DFT results

AlSi3C3N [Pmm2, no. 25] was studied in HSE06, where its cell volume per atom equals 10.3 Å3/atom.
Within r2SCAN, Cu2MgIn2S5(312) [Cm, no. 8] is found to have a surface energy γ of 0.56 J m-2.
Pt2Te3 [R-3m, no. 166] was studied in Ziman's formula (on r²SCAN's electron-phonon coupling, with PBEsol's spin-orbit correction), where its d ln ρe-ph/dT at room temperature (r2SCAN, SOC-corrected where applicable) equals 0.348 % per K.
InAl3O6 [Pna21, no. 33] was studied in r2SCAN, where its bulk modulus K equals 170 GPa.